Crystal & Space group & Theory & Result \\
\hline
DyZn$_3$ & Pnma & r²SCAN & per-atom electron population of the occupied Dy(5d) states 2.9; occupied Dy 5d band center relative to the Fermi level -2.03 eV; per-atom electron population of the occupied Zn(3d) states 9.9; occupied Zn 3d band center relative to the Fermi level -7.32 eV \\
BaAu$_2$Ga$_5$ & C2/m & r²SCAN & per-atom electron population of the occupied Ga(4p) states 2.2; occupied Ga 4p band center relative to the Fermi level -3.71 eV \\
Sc$_7$Ga$_2$Te$_2$ & Imm2 & r²SCAN & per-atom electron population of the occupied Te(5s) states 1.7; occupied Te 5s band center relative to the Fermi level -12.72 eV; per-atom electron population of the occupied Te(5p) states 4.6; occupied Te 5p band center relative to the Fermi level -4.45 eV \\
Y$_{12}$Co$_6$Zn & Im$\bar{3}$ & r²SCAN & per-atom electron population of the occupied Y(4d) states 2.1; occupied Y 4d band center relative to the Fermi level -1.40 eV; per-atom electron population of the occupied Co(3d) states 7.9; occupied Co 3d band center relative to the Fermi level -1.78 eV; per-atom electron population of the occupied Zn(3d) states 10; occupied Zn 3d band center relative to the Fermi level -6.64 eV \\
C$_8$H$_{10}$ & P2$_1$/c & r²SCAN+rVV10 & per-atom electron population of the occupied C(2p) states 3.2; DOS-weighted average of E − E$_{VBM}$ over occupied C 2p states -4.27 eV; per-atom electron population of the occupied H(1s) states 0.7; DOS-weighted average of E − E$_{VBM}$ over occupied H 1s states -4.67 eV \\
CoCrWO$_6$ & P4$_2$nm & r²SCAN+U & per-atom electron population of the occupied Co(3d) states 7.1; DOS-weighted average of E − E$_{VBM}$ over occupied Co 3d states -3.19 eV; per-atom electron population of the occupied Cr(3d) states 4.0; DOS-weighted average of E − E$_{VBM}$ over occupied Cr 3d states -2.43 eV; per-atom electron population of the occupied W(5d) states 2.9; DOS-weighted average of E − E$_{VBM}$ over occupied W 5d states -5.41 eV \\
KGaAl2Br8 & R-3 & r²SCAN+rVV10 & per-atom electron population of the occupied Br(4p) states 5.4; DOS-weighted average of E − E$_{VBM}$ over occupied Br 4p states -1.94 eV \\
Ca$_2$Pt$_4$ZnGa$_3$ & P$\bar{4}$m2 & r²SCAN & per-atom electron population of the occupied Ga(4p) states 2.5; occupied Ga 4p band center relative to the Fermi level -3.55 eV \\
Rb$_2$ZrCl$_8$ & C2/m & r²SCAN+rVV10 & per-atom electron population of the occupied Rb(4p) states 6.0; DOS-weighted average of E − E$_{VBM}$ over occupied Rb 4p states -8.88 eV; per-atom electron population of the occupied Zr(4d) states 2.4; per-atom electron population of the occupied Cl(3p) states 5.4; DOS-weighted average of E − E$_{VBM}$ over occupied Cl 3p states -1.57 eV \\
SrGeIrO$_5$ & C2/c & r²SCAN & per-atom electron population of the occupied O(2p) states 5.0; occupied O 2p band center relative to the Fermi level -4.44 eV \\
cubic calcium metatantalate & - & r²SCAN & per-atom electron population of the occupied Ta(5d) states 2.3; DOS-weighted average of E − E$_{VBM}$ over occupied Ta 5d states -3.75 eV; per-atom electron population of the occupied O(2p) states 5.0; DOS-weighted average of E − E$_{VBM}$ over occupied O 2p states -2.31 eV \\
Rb3CeF7 & Cm & r²SCAN & per-atom electron population of the occupied Rb(4p) states 6.0; DOS-weighted average of E − E$_{VBM}$ over occupied Rb 4p states -6.66 eV; per-atom electron population of the occupied Ce(5d) states 1.2; DOS-weighted average of E − E$_{VBM}$ over occupied Ce 5d states -1.72 eV; per-atom electron population of the occupied Ce(4f) states 0.8; DOS-weighted average of E − E$_{VBM}$ over occupied Ce 4f states -0.78 eV \\
Ba2PdPt2 & Immm & r²SCAN & per-atom electron population of the occupied Ba(5p) states 6.0; occupied Ba 5p band center relative to the Fermi level -13.67 eV; per-atom electron population of the occupied Pd(4d) states 9.5; occupied Pd 4d band center relative to the Fermi level -2.47 eV; per-atom electron population of the occupied Pt(5d) states 9.3; occupied Pt 5d band center relative to the Fermi level -2.73 eV \\
La$_2$CuScS$_5$ & Pnma & r²SCAN & per-atom electron population of the occupied La(5d) states 1.8; per-atom electron population of the occupied La(4f) states 0.2; DOS-weighted average of E − E$_{VBM}$ over occupied La 4f states -2.11 eV; per-atom electron population of the occupied Cu(3d) states 9.7; DOS-weighted average of E − E$_{VBM}$ over occupied Cu 3d states -1.87 eV; per-atom electron population of the occupied Sc(3d) states 1.6 \\
Nb$_4$MoGe$_3$ & I4/mcm & r²SCAN & per-atom electron population of the occupied Ge(4p) states 2.8; occupied Ge 4p band center relative to the Fermi level -3.87 eV \\
Nb4GeC2As & P-6m2 & r²SCAN & per-atom electron population of the occupied C(2p) states 3.2; occupied C 2p band center relative to the Fermi level -4.66 eV; per-atom electron population of the occupied As(4s) states 1.5; occupied As 4s band center relative to the Fermi level -11.99 eV; per-atom electron population of the occupied As(4p) states 3.6; occupied As 4p band center relative to the Fermi level -4.09 eV \\